First-principles data

According to optB86b-vdW on r²SCAN geometries, a substitutional Fe dopant in Cu [Fm-3m] (remark: not checked against measurements) has a solution energy (against bulk Fe) of 0.83 eV.

According to HISS, an O dangling bond (backed by one Si) near the interface of SiO2 on Si0.5Ge0.5(001) strained to Si (5.5 Å into the amorphous SiO2 from interface 1, Fermi level at the VBM of Si0.5Ge0.5, against H2 molecules) (remark: one site in one model; not checked against measurements) has a formation energy from the H-passivated site (charge -1) of 2.78 eV.

According to ωB97X-D3(BJ), the transition state of the gas-phase ligand exchange Ni(CH2CHCH2)Cp + AlH3 → NiHCp + AlH2(CH2CHCH2) (singlet path, step 1 of 2) (remark: spin-contaminated) has a Ni-C distance (bond that the reaction breaks) of 1.97 Å, a Ni-C Mayer bond order (bond that the reaction breaks) of 1.71, a Al-H distance (bond that the reaction breaks) of 1.62 Å, a Al-H Mayer bond order (bond that the reaction breaks) of 0.81, a Ni-H distance (bond that the reaction forms) of 2.21 Å and a Ni-H Mayer bond order (bond that the reaction forms) of 0.14.

According to ωB97M-V//ωB97X-D3(BJ), gaseous MoH2 (name: molybdenum dihydride) has a change in the cation's energy on relaxing from the neutral's geometry (the cation is rearranged) of -1.29 eV.